First-principles data

At the r2SCAN+rVV10 level, Fe substituting for Pd (next to 8 Pd and 4 Ta) in TaPd6Te (P4/mmm) (1 in 24) (remark: doubtful: it includes the strain energy of another functional's geometry) shows a ΔE_sub of 0.76 eV.
According to PBEsol+D3(BJ), AgTeCl₆ (Fm3̄m) has a D(E) averaged from about 0.4 eV below to about 0.4 eV above EF of 0.237 states/eV per atom.
According to PBEsol, a vanadium-on-Ti substitution in SrTiSn₃ (P6₃/mmc) (1 in 6) has a ΔE_sub of 0.68 eV.
At the PBEsol level, an In-on-Hf substitution (In_Hf) (4-fold site) in Hf₃Ge₂ (P4/mbm) (1 in 18) shows a D(E) averaged from about 0.4 eV below to about 0.4 eV above EF of 0.543 states/eV per atom.
At the r2SCAN level, an Y-on-Hf substitution (Y_Hf) (6-fold site) in Hf₃Ni₄Si₄ (Immm) (1 in 9) shows a ΔE_sub of 0.01 eV.
According to PET-OMat-S (machine-learned potential), CrIrNi (P2₁/m) has an E_f of -0.15 eV atom⁻¹.
At the PET-OMat-S (machine-learned potential) level, Mg2Ge2PAs3 (C2) shows a volume per atom of 24.8 A^3/atom.
At the LDA level, the (110) surface of V3Au2 (I4/mmm) (8.6 Å film) shows a D(E) averaged from about 0.2 eV below to about 0.2 eV above EF of 0.785 states/eV per atom.
According to PBEsol, a Si-on-Al substitution (Si_Al) in Cr₅Al (Cmmm) (1 in 4) (remark: doubtful: the moment doesn't fit the electron count, so bands are partly filled on this k-mesh) has a D(E) averaged from about 0.4 eV below to about 0.4 eV above EF of 0.638 states/eV per atom, a spin polarization near the Fermi level of 3.94 %, a total spin magnetic moment of the cell of 9.56 μ_B and a largest on-site spin moment of 1.425 μ_B.
At the PET-OMAD-S (machine-learned potential) level, Ba₂AgIn₂ (C2/m) shows an E_f of -0.37 eV atom⁻¹.
According to HSE06, CaAgGa₄(001) (C2/m) (15.5 Å film) has an E_vac − EF of 4.32 eV.
At the HSE06 level, a Ru-on-Y substitution (Ru_Y) in Y₂C₃N₆ (C2/m) (1 in 6) shows a calculated width of the largest electronic gap close to EF of 1.827 eV, a calculated HOMO-LUMO energy gap ΔEHL of 1.827 eV, a total spin magnetic moment of the cell of 1 μ_B and a largest on-site spin moment of 0.848 μ_B.
According to PBEsol, Au₈CdCu₅Zn₂ (P1̄) (middle pair) has a D(E) averaged from about 0.4 eV below to about 0.4 eV above EF of 0.305 states/eV per atom.
At the MVS level, a Mg-on-Ge substitution (Mg_Ge) in β-Ge₃N₄ (P6₃/m) (1 in 12) shows a total spin magnetic moment of the cell of 1.997 μ_B and a largest on-site spin moment of 0.504 μ_B.
At the PBEsol level, an In-on-Mg substitution (In_Mg) (site 1 of 2) in Mg₂PbMnO₆ (R3) (1 in 8) shows a ΔE_sub of 2.47 eV.
At the r2SCAN+D3(BJ) level, a H-on-O substitution (H_O) (site 1 of 6) in TaNbO₅ (C2) (1 in 20) shows a ΔE_sub of 5.12 eV.
According to HSE12s, a La-on-Y substitution (La_Y) (next to 8 Mg and 6 Y) in SrMg₅Y₄ (P4/mmm) (1 in 16) has a D(E) averaged from about 0.4 eV below to about 0.4 eV above EF of 0.842 states/eV per atom.
According to r2SCAN+rVV10, a neutral S vacancy (V_S) (site 1 of 5) in W₃MoS₅Te₃ (P3m1) (36-atom cell) (remark: doubtful) has a total spin magnetic moment of the cell of 0.211 μ_B and a largest on-site spin moment of 0.035 μ_B.
According to PBEsol, a neutral Nb-on-V antisite in NbV2Ga2 (P4/mbm) (30-atom cell) has a D(E) averaged from about 0.4 eV below to about 0.4 eV above EF of 0.584 states/eV per atom.
According to HSE06, a Sc-on-Ti substitution (Sc_Ti) in TiNb₂Pt (P4₂/mmc) (1 in 8) has a D(E) averaged from about 0.4 eV below to about 0.4 eV above EF of 0.522 states/eV per atom.
According to PET-OMat-S (machine-learned potential), TaV₂Ni (Ama2) has an E_f of -0.10 eV atom⁻¹.
At the r2SCAN level, a neutral Ti vacancy (V_Ti) (site 4 of 4) in HfTi₉Ge₆ (P312) (32-atom cell) shows a D(E) averaged from about 0.4 eV below to about 0.4 eV above EF of 0.696 states/eV per atom.
According to PBEsol, a neutral La vacancy (6-fold site) in La8Ir3RhAu3 (R-3m) (30-atom cell) has a D(E) averaged from about 0.4 eV below to about 0.4 eV above EF of 0.586 states/eV per atom.
At the HSE12s level, ZrCu₂Zn(110) (Fm3̄m) (6.5 Å film) (remark: doubtful: it includes the strain energy of another functional's geometry) shows a surface energy σ of 1.80 J m-2.
At the HSE06 level, neutral H at an interstitial site (Hᵢ) in Sc₃InS (Pm3̄m) (40-atom cell, from the pure elements) (remark: doubtful: it includes the strain energy of another functional's geometry) shows an E_f of 0.11 eV.
At the r2SCAN+rVV10 level, a Bi-on-Se substitution (Bi_Se) (next to 1 Mo and 2 V) in MoVSe₄ (Pmma) (1 in 16) shows a unit-cell parameter a of 13.09 Å, a b lattice parameter of 3.307 Å, a unit-cell edge length c of 5.768 Å, a ⟨d⟩ from the doped site to its 3 NNs of 2.930 Å and a change in average atomic volume of 1.653 %.
At the r2SCAN level, TiPd4Ni3Ge4 (P-42m) shows an E_f of -0.35 eV atom⁻¹.
At the v2-sregTM level, CoSe₂(001) (Fd3̄m) (7.2 Å film) shows an E_vac − EF of 5.18 eV.
At the B1WC level, SrZnBiSb (C2/m) (remark: doubtful) shows a calculated width of the largest electronic gap close to EF of 0.301 eV and a calculated HOMO-LUMO energy gap ΔEHL of 0.301 eV.
At the PET-MAD-S 1.6 (machine-learned potential) level, an In-on-Cd substitution (In_Cd) (next to 1 S, 2 Se and 1 Te) in Cd₅SSeTe₃ (P1) (1 in 15) shows a ΔE_sub of 0.52 eV.
At the rigid-ion Morse (force field) level, ZnSi₂O₅ (Cmcm) (remark: doubtful: it relaxed to a cell whose proportions differ from the given one's by over 8%) shows a Hill-averaged shear modulus GH of 74.39 GPa, an E_VRH of 192.3 GPa, a Poisson's ratio (Hill) of 0.292, an aggregate compressional wave velocity VP of 7.779 km s⁻¹, a polycrystalline shear wave velocity of 4.213 km s⁻¹ and an elastic Debye temperature θD of 650.1 K.
According to HSE06, a neutral Sc-on-Ag antisite (Sc_Ag) in ScAgTe₂ (R3m) (28-atom cell) has a calculated width of the largest electronic gap close to EF of 1.127 eV and a calculated HOMO-LUMO energy gap ΔEHL of 0.000 eV.